| Crystal | Space group | Case | Theory | Formation energy E$_{f}$ [eV] |
|---|---|---|---|---|
| ZnNbF$_{6}$ | P312 | neutral Ar interstitial ($\mathrm{Ar_{i}}$), 24-atom supercell, referenced to the pure elements | PET-MAD-S 1.6 (machine-learned potential) | 2.79 |
| Y$_{2}$PdAu$_{3}$Ga$_{4}$ | P$\bar{4}$m2 | neutral Au monovacancy ($\mathrm{V_{Au}}$) (4-fold site), 30-atom supercell, referenced to the pure elements | DFT-PBEsol | 0.82 |